First-principles data

As2 Ca1 Sr1 Zn1 (Cmc21, no. 36), (100)-plane biaxial strain: -0.8% | DD-r2SCANH | theoretical band gap: 1.52 eV